Calculated properties

When Ca on Hf's site next to Nb on Hf's site in monoclinic HfO2 (space group P21/c) (charge -2, spin 1/2, about C1 symmetry, nucleus: Nb with 7 O at 1.95 to 2.27 Å, part of the defect and with the most spin) is calculated with DD-PBE0 on HSE06 geometries (remark: transition-metal guests' couplings missed their lab check; the orbital term is left out, and may be large), the axial part (A∥ − A$_{iso}$)/2 of the niobium-93 hyperfine tensor is -101 MHz.